formula	symmetry	system	method	remark	interaction energy of the pair (negative for attraction) [eV]
Cd4Zn3SeS6	#5	pair in the middle configuration	r2SCAN+SOC	doubtful: it includes the strain energy of another functional's geometry	0.005
Mg7PdC4	#227	two widely spaced dopants	LDA	doubtful: it includes the strain energy of another functional's geometry	-0.908
B24AuSi7	Cm	close pair	HSE06	doubtful: it includes the strain energy of another functional's geometry	-0.231
Ga3Al2B10P15	P1	far pair	r2SCAN+D3(BJ)	doubtful: the reference from which the result counts may be unsound	-0.054
Rb2I2Cl11F	#8	two widely spaced dopants	PBEsol	doubtful: the cells may differ in a second way, such as a distortion that only some of them made, so their differences needn't come from the stated change	-0.019
ScTa5Nb10C8	#8	two widely spaced dopants	HISS	doubtful: it includes the strain energy of another functional's geometry	0.117
Y7LuAsP3Te4	#5	pair in the middle configuration	PET-OMat-S (machine-learned potential)	-	-0.004
Fr5RbH2Cl4	P3m1	far pair	PET-MAD-S 1.6 (machine-learned potential)	-	0.098
Ta7MoSi4	Imma	far pair	PET-MAD-S 1.6 (machine-learned potential)	-	-0.006
Pd3Nb6S16Br2	#1	pair in the middle configuration	r2SCAN	doubtful: it includes the strain energy of another functional's geometry	-0.187
Hf2Zr4Nb2CN7	#12	pair in the middle configuration	HSE06	doubtful: it includes the strain energy of another functional's geometry	0.097
In3Ga21Te10Br2S12	#157	pair in the middle configuration	r2SCAN+D3(BJ)	doubtful: it includes the strain energy of another functional's geometry	0.188
In3Si3PTe8	#1	pair in the middle configuration	PBEsol+D3(BJ)	doubtful: it includes the strain energy of another functional's geometry	0.061
W9Mo2Si16	#1	two widely spaced dopants	TM	doubtful: it includes the strain energy of another functional's geometry	-0.640
Ti8Ta2Al4C5Cl	#8	two widely spaced dopants	r2SCAN	doubtful: the reference from which the result counts may be unsound	0.263
NbGa5Se9	P1	middle pair	r2SCAN+D3(BJ)	doubtful: it includes the strain energy of another functional's geometry	-0.018
Cd6Zn2S2AsSe5	#6	near configuration	SevenNet-0+D3(BJ) (machine-learned potential)	-	0.052
Mg4Al2Ta2SeN7	Cc	middle pair	rMS-RPBEl	doubtful: it includes the strain energy of another functional's geometry	-0.786
Rh6Sn6SbS5	#1	near configuration	r2SCAN+rVV10	-	-0.281
Ru7SSi8	#1	two widely spaced dopants	r2SCAN+D3(BJ)-ATM	-	-0.528
Mg7PTe8	#8	two widely spaced dopants	PBEsol+SOC	doubtful: it includes the strain energy of another functional's geometry	-0.297
Fe8Al5ZnGe2	#38	near configuration	r2SCAN	doubtful: the cells may be in different spin or electronic states, so their differences needn't come from the stated change	0.486
Ge6Si9Sb	#1	near configuration	PET-OMat-S (machine-learned potential)	-	0.402
Pb4O7Br	#44	near configuration	r2SCAN+D3(BJ)	doubtful: it includes the strain energy of another functional's geometry	1.309
Sr7CaSb2As2	#5	pair in the middle configuration	rev-vdW-DF2	doubtful: it includes the strain energy of another functional's geometry	-0.013
Sr8Cu7Pd	Amm2	close pair	r2SCAN	doubtful	0.220
Ga6Al15Si2P19	#8	near configuration	CHGNet 0.3.0 (machine-learned potential)	-	-0.115
Ba3AlSb2SO8	Cm	middle pair	HSEsol	doubtful: it includes the strain energy of another functional's geometry	-1.556
Mg25Mn2Se27	#160	two widely spaced dopants	HISS	doubtful: it includes the strain energy of another functional's geometry	-0.001
CaCu4Al7Pb	#1	pair in the middle configuration	r2SCAN+rVV10+SOC	doubtful: it includes the strain energy of another functional's geometry	-0.262
Al2Fe25	#166	two widely spaced dopants	PBEsol	doubtful: the cells may differ in a second way, such as a distortion that only some of them made, so their differences needn't come from the stated change	0.276
Ta7Nb7V7C12P2	#1	near configuration	SG4	doubtful: it includes the strain energy of another functional's geometry	-1.153